Simulation summary

Crystal  Space group  Method  Ba 5p orbital occupancy per atom  Centre of gravity of the occupied Ba 5p states with respect to the top of the valence band [eV]  Ga 4s orbital occupancy per atom  Centre of gravity of the occupied Ga 4s states with respect to the top of the valence band [eV]  Ga 4p orbital occupancy per atom  Te 5s orbital occupancy per atom
BaGa2Te4  P4/nbm, no. 125  r²SCAN+rVV10  6.0  -12.95  1.1  -6.47  1.9  1.7